Task: estimate the r2SCAN+rVV10 result for H2O adsorbed on a full inhibitor layer of acetylacetone (enol) (bound by Hacac + OH* → C5H7O2* + H2O; 2.8 per nm²) on model native oxide of Cu: Cu2O(100), bridging OH coverage 5.6 per nm² (A = 1.43 nm² per cell).
Answer: minimum interatomic distance between H of the adsorbed molecule and O of the substrate surface 1.72 Å, minimum interatomic distance between O of the adsorbed molecule and H of the substrate surface 1.89 Å and net Bader charge of the adsorbed molecule -0.04 e

Task: estimate the r2SCAN+rVV10 result for bis(ethylcyclopentadienyl)ruthenium adsorbed on a full inhibitor layer of benzoic acid (bound by PhCOOH + OH* → C7H5O2* + H2O; 0.7 per nm²) on methylated amorphous SiO2 with 2.8 Si-CH3/nm² and 1.4 OH/nm² (model of SiOCH) (A = 1.45 nm² per cell) (remark: one patch of a glass that a learned potential made; the slab may have a lower form).
Answer: minimum interatomic distance between H of the adsorbed molecule and O of the substrate surface 2.45 Å, z-position of the precursor Ru relative to the top heavy atom of the undisturbed layer 0.1 Å and net Bader charge of the adsorbed molecule 0.00 e

Q: What does r2SCAN+rVV10 give for H2 adsorbed on a full inhibitor layer of acetic acid (bound by AcOH → C2H3O* + O* + ½ H2; 3.9 per nm²) on clean molybdenum (110) surface (A = 1.54 nm² per cell)?
A: The minimum interatomic distance between H of the adsorbed molecule and O of the substrate surface is 2.67 Å and the net Bader charge of the adsorbed molecule is 0.00 e.

Q: What does r2SCAN+rVV10 give for dimethylbis(methylcyclopentadienyl)hafnium adsorbed on a full inhibitor layer of bis(dimethylamino)dimethylsilane (bound by SiMe2(NMe2)2 + H* → SiC4H12N* + C2H7N; 1.7 per nm²), less one molecule per cell, on amorphous HfO2 with 6.7 OH per nm² (1.19 nm² cell) (remark: one patch of a glass that a learned potential made)?
A: The minimum interatomic distance between H of the adsorbed molecule and O of the substrate surface is 2.17 Å, the z-position of the precursor Hf relative to the top heavy atom of the undisturbed layer is -0.8 Å and the net Bader charge of the adsorbed molecule is -0.01 e.

Task: estimate the r2SCAN+rVV10 result for tetrakis(dimethylamido)hafnium adsorbed on a full inhibitor layer of bis(dimethylamino)dimethylsilane (bound by SiMe2(NMe2)2 + 2 H* → SiC4H13N* + C2H7N; 2.0 per nm²), less one molecule per cell, on amorphous WO3 with 4.1 OH per nm² (a model of tungsten's native oxide) (1.46 nm² cell) (remark: one patch of a glass that a learned potential made).
Answer: minimum interatomic distance between H of the adsorbed molecule and O of the substrate surface 2.42 Å, z-position of the precursor Hf relative to the top heavy atom of the undisturbed layer 1.5 Å and net Bader charge of the adsorbed molecule 0.02 e

Q: What does r2SCAN+rVV10 give for tricarbonyl(trimethylenemethane)ruthenium adsorbed on a full inhibitor layer of 3-hexyne (bound by hexyne + H* → C6H11*; 2.7 per nm²), less one molecule per cell, on amorphous MoO3 with an OH density of 4.1 nm⁻², as a model of native Mo oxide (A = 1.46 nm² per cell) (remark: one patch of a glass that a learned potential made)?
A: The minimum interatomic distance between H of the adsorbed molecule and O of the substrate surface is 2.37 Å, the z-position of the precursor Ru relative to the top heavy atom of the undisturbed layer is -0.1 Å and the net Bader charge of the adsorbed molecule is 0.01 e.

Task: estimate the r2SCAN+rVV10 result for tricarbonyl(cycloheptatriene)molybdenum adsorbed on a full inhibitor layer of acetylacetone (enol) (bound by Hacac + OH* → C5H7O2* + H2O; 3.6 per nm²), less one molecule per cell, on a-Al2O3 with a surface OH coverage of 7.2 per nm² (A = 1.11 nm² per cell) (remark: one patch of a glass that a learned potential made; the slab has a lower form).
Answer: minimum interatomic distance between H of the adsorbed molecule and O of the substrate surface 2.43 Å, z-position of the precursor Mo relative to the top heavy atom of the undisturbed layer 1.6 Å and net Bader charge of the adsorbed molecule -0.01 e

Task: estimate the r2SCAN+rVV10 result for H2O adsorbed on a full inhibitor layer of butylphosphonic acid (bound by BuPO3H2 + OH* → PC4H10O3* + H2O; 4.5 per nm²) on hydroxylated monoclinic ZrO2(-111), with 4.5 bridging OH per nm² (1.33 nm² cell) (remark: the reference surface relaxed to a lower form).
Answer: minimum interatomic distance between H of the adsorbed molecule and O of the substrate surface 2.05 Å and net Bader charge of the adsorbed molecule -0.01 e

Task: estimate the r2SCAN+rVV10 result for H2O adsorbed on a full inhibitor layer of acetylacetone (enol) (bound by Hacac + OH* → C5H7O2* + H2O; 3.1 per nm²) on a-Ta2O5 with a surface OH coverage of 4.7 per nm² (A = 1.27 nm² per cell) (remark: one patch of a glass that a learned potential made; the slab has a lower form).
Answer: minimum interatomic distance between H of the adsorbed molecule and O of the substrate surface 1.96 Å and net Bader charge of the adsorbed molecule -0.02 e